When the surface reaction between RuCl4* and Si(CH3)3* giving RuCl3* and SiCl(CH3)3* on ruthenium (0001) is calculated with r2SCAN+rVV10//rev-vdW-DF2 (remark: this method puts whole depositions too far uphill), the reaction energy for separately adsorbed reactants and products is 1.50 eV.